Computed values

Formula, Space group, System, Functional, Remark, Result
tetragonal Fe₂MnPt₂Ni, "P4mm, tetragonal", -, MACE-MPA-0 (machine-learned potential), not the ground state, energy of formation -0.17 eV per atom
cubic MgZnC, "F4̄3m, cubic", (1+1) SL, GGA-PBEsol, -, bulk modulus 120 GPa